Cu4Ti3Si2 in P-62m, no. 189, neutral antisite Ti on the Cu sublattice (9-fold site), supercell size: 27 atoms, reference: pure elements | HSE06 (remark: doubtful: it includes the strain energy of another functional's geometry) | formation energy: 1.9 eV
LiRh4GaO8 in F-43m, neutral Ga-on-Rh antisite, 56-atom cell, from the pure elements | r2SCAN | formation energy: -3.1 eV
Zr4GaGeC2 in P-6m2, neutral Ge vacancy, 32-atom cell, from the pure elements | PBEsol (remark: doubtful) | formation energy: 2.6 eV
W3Ru3Pt2 in Pmmm, neutral Ru-on-W antisite (next to 4 Pt, 4 Ru and 4 W), 32-atom cell, from the pure elements | r2SCAN+SOC (remark: doubtful: it includes the strain energy of another functional's geometry) | formation energy: -0.1 eV
Y3Zr2N4 in P-3m1, neutral N vacancy (site 1 of 2), 36-atom cell, from the pure elements | LDA (remark: doubtful: it includes the strain energy of another functional's geometry) | formation energy: 5.1 eV
MoTa2N3 in P-62m, no. 189, neutral antisite Ta on the Mo sublattice, supercell size: 36 atoms, reference: pure elements | PBEsol (remark: doubtful: the cell isn't fully relaxed) | formation energy: -1.8 eV
VYN2 in P63/mmc, no. 194, neutral Y vacancy, supercell size: 32 atoms, reference: pure elements | r2SCAN | formation energy: 4.3 eV
PtNiCuAl in Pmmm, neutral Cu vacancy, 32-atom cell, from the pure elements | HSE06 (remark: doubtful: it includes the strain energy of another functional's geometry) | formation energy: 1.5 eV
GaPd12Mg3 in P4/mmm, no. 123, neutral Pd vacancy (site 4 of 5), supercell size: 32 atoms, reference: pure elements | PET-OMat-S (machine-learned potential) | formation energy: 1.2 eV
Rh2Ta in P63/mmc, no. 194, neutral Rh vacancy (14-fold site), 36-atom supercell, Rh-rich conditions | r2SCAN+SOC (remark: doubtful: it includes the strain energy of another functional's geometry) | formation energy: 2.2 eV
ordered AgTe0.5SSe0.5 in Cc, no. 9, neutral antisite S on the Se sublattice, supercell size: 48 atoms, reference: pure elements | SevenNet-0 (machine-learned potential) | formation energy: 0.1 eV
ZrYBa2O6 in C2/m, no. 12, neutral antisite Zr on the Ba sublattice, supercell size: 30 atoms, reference: pure elements | MACE-MPA-0 (machine-learned potential) | formation energy: -4.9 eV
La2PdAs2 in P63/mmc, neutral As-on-Pd antisite, 30-atom cell, from the pure elements | PBEsol | formation energy: 1.2 eV
ordered Cs0.5Rb0.5MgSb in P4mm, no. 99, neutral Mg vacancy, supercell size: 24 atoms, reference: pure elements | HSE06 (remark: doubtful: it includes the strain energy of another functional's geometry) | formation energy: 2.9 eV
Al3Co2Nb in P4/mmm, no. 123, neutral Co vacancy, supercell size: 24 atoms, reference: pure elements | MACE-MPA-0 (machine-learned potential) | formation energy: 1.1 eV
Zr6HfSc in P-6m2, no. 187, neutral native Zr interstitial, supercell size: 24 atoms, reference: pure elements | HSE06 (remark: doubtful: it includes the strain energy of another functional's geometry) | formation energy: 3.5 eV
Cs2SrCdAs2 in P-4m2, neutral Ar interstitial, 48-atom cell, from the pure elements | PET-OMat-S (machine-learned potential) | formation energy: 0.9 eV
PdPtMg2 in Cmmm, no. 65, neutral Mg vacancy, supercell size: 32 atoms, reference: pure elements | PET-OMat-S (machine-learned potential) | formation energy: 2.3 eV
La4Ba2Sb3O2 in I4/mmm, no. 139, neutral B interstitial, supercell size: 33 atoms, reference: pure elements | PBEsol | formation energy: 1.8 eV
Zn2Cu2Ca in I4/mmm, no. 139, neutral Ca vacancy, supercell size: 25 atoms, reference: pure elements | PET-OMAD-S (machine-learned potential) | formation energy: 3.1 eV
ordered In0.4Al0.6Sb in I-4m2, no. 119, neutral In vacancy, supercell size: 30 atoms, reference: pure elements | BEEF-vdW (remark: doubtful: it includes the strain energy of another functional's geometry) | formation energy: 1.9 eV
RhZnYGe2 in I-4m2, no. 119, neutral Zn vacancy, supercell size: 25 atoms, reference: pure elements | r2SCAN+D3(BJ)-ATM | formation energy: 0.6 eV
In5AlAs3Sb3 in Pm, neutral In vacancy (site 2 of 5), 24-atom cell, from the pure elements | PET-OMat-S (machine-learned potential) | formation energy: 2.5 eV
ordered Ga0.4Al0.6N in R3m, no. 160, neutral N vacancy (site 3 of 5), supercell size: 40 atoms, reference: pure elements | r2SCAN+D3(BJ) | formation energy: 4.3 eV